the aqueous cleavage of the Si-N bond of Si(NH2)2F-NHSiH3 (a cluster model of silicon nitride) by acetic acid, 3 further explicit waters, etchant at 1 mol/L, associative path
functional: B3LYP-D4/C-PCM
remark: this method missed its lab check; probably overstates the barrier, as another protonated group would leave first; ωB97M-V's Si-N barriers are far below those from measured etch rates
Gibbs energy change at 25 °C on going from the structure at the foot of the ωB97M-V barrier to the one at its top: 47.8 kJ/mol

Ge–Si bond breaking mediated by two HF in the SiGe model compound Ge(SiH3)(OH)2-SiH3 in water, direct reaction with 1 M pre-associated etchant without forming an adduct, 3 extra explicit solvent waters
functional: B3LYP-D4/C-PCM
remark: this method missed its lab check; ωB97M-V's barriers for Ge and SiGe are far above those from measured etch rates
Gibbs energy change at 25 °C on going from the structure at the foot of the ωB97M-V barrier to the one at its top: 160.6 kJ/mol

the aqueous oxidation of the Ga-Sb bond of Ga(OH)2(H2O)-SbH2 (a cluster model of GaSb) by H2O2, 3 further explicit waters, etchant at 1 mol/L, multistep oxidation
functional: B3LYP-D4/C-PCM
remark: this method missed its lab check; B3LYP-D4 and ωB97M-V disagree, so the saddle may be misplaced; the metal has fewer neighbors than in many solids, so may react far more easily than its film; the metal may hold too few waters; ωB97M-V's barriers on metals are below measured ones
Gibbs energy change at 25 °C on going from the structure at the foot of the ωB97M-V barrier to the one at its top: 66.4 kJ/mol

aqueous oxidation of the Si-H bond of Si(NH2)3-H (a cluster model of hydrogen-rich nitride or polysilazane) by H2O2, 1 M etchant, +3 explicit H2O, multi-step oxidation
functional: B3LYP-D4/C-PCM
remark: this method missed its lab check; probably overstates the barrier, as another protonated group would leave first
Gibbs energy change at 25 °C on going from the structure at the foot of the ωB97M-V barrier to the one at its top: 62.5 kJ/mol

the aqueous cleavage of the Ga-As bond of Ga(OH)2(H2O)-AsH2 (a cluster model of GaAs) by OH⁻, 3 further explicit waters, etchant at 1 mol/L, hydrolysis
functional: B3LYP-D4/C-PCM
remark: this method missed its lab check; the metal has fewer neighbors than in many solids, so may react far more easily than its film; the metal may hold too few waters; ωB97M-V's barriers on metals are below measured ones
Gibbs energy change at 25 °C on going from the structure at the foot of the ωB97M-V barrier to the one at its top: 100.6 kJ/mol

aqueous oxidation of the Si-Si bond of SiH3-SiH3 (a cluster model of silicon) by H2SO5, +3 explicit H2O, [preassociated etchant] = 1 M, one-step oxidation
functional: B3LYP-D4/C-PCM
remark: this method missed its lab check
Gibbs energy change at 25 °C on going from the structure at the foot of the ωB97M-V barrier to the one at its top: 114.7 kJ/mol

Si(NH2)F2-NHSiH3 + H3O⁺ acid hydrolysis reaction in water (Si–N cleavage, silicon nitride cluster model), 3 added explicit waters, c(etchant) = 1 mol/L, along the associative path
functional: B3LYP-D4/C-PCM
remark: this method missed its lab check; probably overstates the barrier, as another protonated group would leave first; ωB97M-V's Si-N barriers are far below those from measured etch rates
Gibbs energy change at 25 °C on going from the structure at the foot of the ωB97M-V barrier to the one at its top: 39.4 kJ/mol

aqueous Si-O scission with OH⁻ as the etching species (Si(OH)3-OSiH3 cluster for SiO2), no further explicit waters, etchant at 1 mol/L, associative path
functional: B3LYP-D4/C-PCM
remark: this method missed its lab check; with so few waters the separated reactants lie too high, so the etchant seems too reactive
Gibbs energy change at 25 °C on going from the structure at the foot of the ωB97M-V barrier to the one at its top: 67.3 kJ/mol